Simulation summary

| Compound | Symmetry | Method | Energy relative to the composition-weighted average of KBaP and KBaAs in their F4̄3m forms [meV atom⁻¹] |
|---|---|---|---|
| K4Ba4AsP3 | P-43m | MACE-MPA-0 (machine-learned potential) | 1.225 |
| K2Ba2AsP | P-4m2 | MACE-MPA-0 (machine-learned potential) | 1.437 |